Calculated properties

compound, space group, case, functional, result, experiment
β-diboron trioxide, Cmc2₁, temperature: 300, r2SCAN, lattice thermal conductivity along [001] at 300 K obtained by solving the BTE with r2SCAN force constants 113.21 W m⁻¹ K⁻¹, "B2O3 (amorphous): thermal conductivity = 0.52 W/(m K) (298 K, hot-wire)"
Ga₅As₃Te₃, Cm, temperature: 300, r2SCAN, lattice thermal conductivity along [001] at 300 K obtained by solving the BTE with r2SCAN force constants 8.55 W m⁻¹ K⁻¹, -
CdSiAsP, I2₁2₁2₁, -, r2SCAN, lattice thermal conductivity along [001] at 300 K obtained by solving the BTE with r2SCAN force constants 8.37 W m⁻¹ K⁻¹, -
Ba₂InO₃Cl, P4/nmm, temperature: 300, r2SCAN, lattice thermal conductivity along [001] at 300 K obtained by solving the BTE with r2SCAN force constants 0.93 W m⁻¹ K⁻¹, -
strontium gallium oxide (Sr₃Ga₂O₆), Pbcn, temperature: 300, r2SCAN, lattice thermal conductivity along [001] at 300 K obtained by solving the BTE with r2SCAN force constants 1.43 W m⁻¹ K⁻¹, -
CdGa4As4S, Cm, temperature: 300, r2SCAN, lattice thermal conductivity along [001] at 300 K obtained by solving the BTE with r2SCAN force constants 10.30 W m⁻¹ K⁻¹, -
AgCuZnSiTe₄, I4̄, temperature: 300, r2SCAN, lattice thermal conductivity along [001] at 300 K obtained by solving the BTE with r2SCAN force constants 2.99 W m⁻¹ K⁻¹, -
Zn3In2Te6, C2, temperature: 300, r2SCAN, lattice thermal conductivity along [001] at 300 K obtained by solving the BTE with r2SCAN force constants 3.96 W m⁻¹ K⁻¹, -
calcium tin telluride (Ca₃SnTe₄), R3̄m, temperature: 300, r2SCAN, lattice thermal conductivity along [001] at 300 K obtained by solving the BTE with r2SCAN force constants 1.99 W m⁻¹ K⁻¹, -
hafnium(IV) oxide, Pca2₁, "temperature: 300, grain: 1", r2SCAN, lattice thermal conductivity along [001] at 300 K obtained by solving the BTE with r2SCAN force constants 12.35 W m⁻¹ K⁻¹, HfO2 (phase not stated): thermal conductivity = 1.1 W/(m K) (298 K)
copper magnesium gallium sulfide (CuMg₂GaS₄), Pmn2₁, temperature: 300, r2SCAN, "lattice thermal conductivity along [001] at 300 K obtained by solving the BTE with r2SCAN force constants 5.85 W m⁻¹ K⁻¹; κ_L(isotopically pure)/κ_L(natural) − 1 (r2SCAN, 300 K) 0.84 %", -
Mg₄Te₃Se, P4̄3m, temperature: 300, r2SCAN+rVV10, lattice thermal conductivity along [001] at 300 K obtained by solving the BTE with r2SCAN force constants 11.03 W m⁻¹ K⁻¹, -
Zn₄Se₃S, P4̄3m, "temperature: 300, grain: 20", r2SCAN+rVV10, lattice thermal conductivity along [001] at 300 K obtained by solving the BTE with r2SCAN force constants 17.98 W m⁻¹ K⁻¹, -
ditin trioxide, P2₁/c, temperature: 300, r2SCAN+rVV10, lattice thermal conductivity along [001] at 300 K obtained by solving the BTE with r2SCAN force constants 13.66 W m⁻¹ K⁻¹, -
CuAu-type copper indium disulfide, -, temperature: 300, r2SCAN, lattice thermal conductivity along [001] at 300 K obtained by solving the BTE with r2SCAN force constants 8.62 W m⁻¹ K⁻¹, "CuInS2 (chalcopyrite, I-42d): thermal conductivity = 0.037 W/(cm K)"
Zn2Ge3O8, C2/m, temperature: 300, r2SCAN, lattice thermal conductivity along [001] at 300 K obtained by solving the BTE with r2SCAN force constants 17.01 W m⁻¹ K⁻¹, -
silver magnesium aluminum telluride (AgMg₂AlTe₄), I4̄, temperature: 300, r2SCAN, lattice thermal conductivity along [001] at 300 K obtained by solving the BTE with r2SCAN force constants 2.69 W m⁻¹ K⁻¹, -
hafnium tin oxide (HfSnO₄), P2/c, temperature: 300, r2SCAN, lattice thermal conductivity along [001] at 300 K obtained by solving the BTE with r2SCAN force constants 17.97 W m⁻¹ K⁻¹, -
copper mercury gallium sulfide (CuHg₂GaS₄), I4̄2m, temperature: 300, r2SCAN, "lattice thermal conductivity along [001] at 300 K obtained by solving the BTE with r2SCAN force constants 0.73 W m⁻¹ K⁻¹; κ_L(isotopically pure)/κ_L(natural) − 1 (r2SCAN, 300 K) 0.53 %", -
Li2Zn3F8, P4332, temperature: 300, r2SCAN, lattice thermal conductivity along [001] at 300 K obtained by solving the BTE with r2SCAN force constants 2.70 W m⁻¹ K⁻¹, -
BeGeSbP, Cc, "temperature: 300, grain: 2", r2SCAN, lattice thermal conductivity along [001] at 300 K obtained by solving the BTE with r2SCAN force constants 33.73 W m⁻¹ K⁻¹, -
barium lead telluride (BaPb₃Te₄), R3̄m, temperature: 300, r2SCAN+rVV10, lattice thermal conductivity along [001] at 300 K obtained by solving the BTE with r2SCAN force constants 0.83 W m⁻¹ K⁻¹, -
ZnAlAsSe, R3m, -, r2SCAN, lattice thermal conductivity along [001] at 300 K obtained by solving the BTE with r2SCAN force constants 16.26 W m⁻¹ K⁻¹, -
Cu2ZnSiTe3S, Cm, temperature: 300, r2SCAN, lattice thermal conductivity along [001] at 300 K obtained by solving the BTE with r2SCAN force constants 5.86 W m⁻¹ K⁻¹, -